{"formula": "B on C's site with added H near the interface of SiO2 on the polar faces of 4H-SiC", "case": "6.4 Å into the 4H-SiC from interface 1, the Si face, (0001), of 4H-SiC against SiO2", "xc": "HSE", "remark": "one site in one model", "net spin moment (charge state 0) [μB]": 0.00}
{"formula": "As_Si substituent at a Si dangling-bond site with three N back-bonds near the Si3N4/polar-GaN interfaces", "case": "depth 1.0 Å in a-Si3N4 from interface 2 with the N face (000-1) of GaN", "xc": "HSE", "remark": "one site in one model", "net spin moment (charge state -1) [μB]": 1, "length of the As atom's shortest bond, to N (charge state -1) [Å]": 1.860, "intrinsic atomic orbital (IAO) charge of the As atom (charge state -1) [e]": 0.68, "largest Hirshfeld spin of one atom, on As (charge state -1) [μB]": 0.64}
{"formula": "missing N atom near the interface of a SiO2 film on GaN(1-100)", "case": "0.5 angstroms inside the GaN from interface 1, at a site with 3 Ga and 1 Si bonds", "xc": "HSE", "remark": "one site in one model", "net spin moment (charge state +1) [μB]": 0.00, "shortest distance across the vacancy, Ga-Ga (charge state +1) [Å]": 2.64}
{"formula": "an O vacancy with added 2 F near the interface of Al2O3 on As-terminated In0.5Ga0.5As(001)", "case": "1.0 Å into the amorphous Al2O3 from interface 1, the upper As-terminated (001) face of In0.5Ga0.5As against Al2O3", "xc": "HSE", "remark": "one site in one model", "net spin moment (charge state 0) [μB]": 0.00}